Computed values

1. TaAsO$_5$ in C2, neutral missing oxygen atom, in the oxygen-rich limit: r²SCAN defect formation energy 2.11 eV
2. aluminum phosphide in P2/m, neutral missing aluminum atom, in the aluminum-rich limit: r²SCAN defect formation energy 2.53 eV
3. K$_3$Bi$_3$Se$_4$S$_2$ in P$\bar{3}$m1, neutral missing bismuth atom, in the bismuth-rich limit: r²SCAN defect formation energy 3.51 eV
4. In3Ga5O12 in Ia-3d, neutral Ga vacancy, Ga-rich: r²SCAN defect formation energy 8.10 eV
5. lithium hafnate in C2/c, neutral missing oxygen atom, in the oxygen-rich limit: r²SCAN defect formation energy 7.22 eV
6. Y$_3$Ga$_3$Ir$_2$O$_{12}$ in Ia$\bar{3}$d, neutral missing gallium atom, in the gallium-rich limit: r²SCAN defect formation energy 4.37 eV
7. Lu$_3$Ag$_2$Zn$_2$ in I4/mmm, neutral missing zinc atom, in the zinc-rich limit: r²SCAN defect formation energy 1.78 eV
8. RbTaTeO$_6$ in P4$_1$22, neutral missing oxygen atom, in the oxygen-rich limit: HSE defect formation energy 2.34 eV
9. Zn$_{20}$Si$_{20}$AsN$_{39}$ in P1, neutral missing zinc atom, in the zinc-rich limit: r²SCAN defect formation energy 2.20 eV
10. InZr$_3$N$_2$ in P6$_3$/mmc, neutral missing nitrogen atom, in the nitrogen-rich limit: r²SCAN defect formation energy 3.74 eV
11. Ca$_3$VO$_4$ in Pm$\bar{3}$m, neutral missing vanadium atom, in the vanadium-rich limit: r²SCAN+U defect formation energy 0.11 eV
12. SnAs2O7 in P21, neutral O vacancy, O-rich: r²SCAN defect formation energy 2.45 eV